{"compound": "rock-salt barium monoxide", "space_group": "Fm-3m, no. 225", "method": "the study of doping limits (r2SCAN+rVV10, against HSE06's band edges)", "p-type doping limit relative to the valence band maximum [eV]": 0.16, "n-type doping limit below the CBM [eV]": -0.88}
{"compound": "trigonal MgLiGeSe3", "space_group": "P-31m, no. 162", "method": "the study of doping limits (r2SCAN, against HSE06's band edges)", "p-type doping limit relative to the valence band maximum [eV]": 0.61, "n-type doping limit below the CBM [eV]": 0.97, "minimum of the electron and hole doping limits [eV]": 0.61}
{"compound": "tetragonal Ba5Sn4O13 (barium tin oxide)", "space_group": "I4/mmm, no. 139", "method": "the study of doping limits (r2SCAN, against HSE06's band edges)", "p-type doping limit relative to the valence band maximum [eV]": 0.82, "n-type doping limit below the CBM [eV]": -1.19}
{"compound": "MgZn4Se5", "space_group": "I-4m2", "method": "the study of doping limits (r2SCAN+rVV10, against HSE06's band edges)", "p-type doping limit relative to the valence band maximum [eV]": -0.26, "n-type doping limit below the CBM [eV]": -0.04, "larger of the n-type and p-type doping limits [eV]": -0.04}
{"compound": "orthorhombic Ca7TiN6 (calcium titanium nitride)", "space_group": "Ibam, no. 72", "method": "the study of doping limits (r2SCAN, against HSE06's band edges)", "p-type doping limit relative to the valence band maximum [eV]": 0.70}
{"compound": "Ba4GeSe2", "space_group": "I-42d", "method": "the study of doping limits (r2SCAN, against HSE06's band edges)", "p-type doping limit relative to the valence band maximum [eV]": 0.39, "n-type doping limit below the CBM [eV]": -0.01}
{"compound": "orthorhombic SrSn2O3 (strontium tin oxide)", "space_group": "Ibca, no. 73", "method": "the study of doping limits (r2SCAN+rVV10, against HSE06's band edges)", "p-type doping limit relative to the valence band maximum [eV]": -0.08}
{"compound": "BeSiP2", "space_group": "I-42d", "method": "the study of doping limits (r2SCAN, against HSE06's band edges)", "p-type doping limit relative to the valence band maximum [eV]": 0.00, "n-type doping limit below the CBM [eV]": -0.36}
{"compound": "rocksaline WMgN2", "method": "the study of doping limits (r2SCAN+rVV10, against HSE06's band edges)", "p-type doping limit relative to the valence band maximum [eV]": -2.13, "n-type doping limit below the CBM [eV]": 0.23}
{"compound": "Ba3HfSn2O9", "space_group": "P4/mmm", "method": "the study of doping limits (r2SCAN, against HSE06's band edges)", "p-type doping limit relative to the valence band maximum [eV]": 0.70, "n-type doping limit below the CBM [eV]": -0.85}
{"compound": "Ba6SrO7", "space_group": "R-3", "method": "the study of doping limits (r2SCAN, against HSE06's band edges)", "p-type doping limit relative to the valence band maximum [eV]": 0.38, "n-type doping limit below the CBM [eV]": -0.62}
{"compound": "triclinic ordered Hf0.25Zr0.75O2", "space_group": "P-1, no. 2", "method": "the study of doping limits (r2SCAN, against HSE06's band edges)", "p-type doping limit relative to the valence band maximum [eV]": 1.01}
{"compound": "monoclinic antimony triselenide (Sb2Se3)", "space_group": "C2/m, no. 12", "method": "the study of doping limits (r2SCAN+rVV10, against HSE06's band edges)", "p-type doping limit relative to the valence band maximum [eV]": -0.19, "n-type doping limit below the CBM [eV]": 0.07}
{"compound": "tetragonal Cs2Ca2BiSb (cesium calcium bismuth antimonide)", "space_group": "P4/nmm, no. 129", "method": "the study of doping limits (r2SCAN+rVV10, against HSE06's band edges)", "p-type doping limit relative to the valence band maximum [eV]": 0.03, "n-type doping limit below the CBM [eV]": -0.73}
{"compound": "rhombohedral magnesium cyanamide (MgCN2)", "space_group": "R-3m, no. 166", "method": "the study of doping limits (r2SCAN, against HSE06's band edges)", "p-type doping limit relative to the valence band maximum [eV]": 1.18, "n-type doping limit below the CBM [eV]": 0.84}
{"compound": "orthorhombic SnAg2Te2Se", "space_group": "Cmc2_1, no. 36", "method": "the study of doping limits (r2SCAN+rVV10, against HSE06's band edges)", "p-type doping limit relative to the valence band maximum [eV]": -0.06}